KSi3As3 [Pbam] was studied in HSE06, with r2SCAN's spin-orbit correction, where its computed band gap in the cell equals 2.02 eV.
Within HSE06, with r2SCAN's spin-orbit correction and a shift set by hand, Ga2AlTe3 [C2/m] (light: 638, lifetime: 1, gap: HSE06, bands: semilocal, shift: -0.16) (remark: with an input set by hand) is found to have a computed band gap in the cell of 1.70 eV.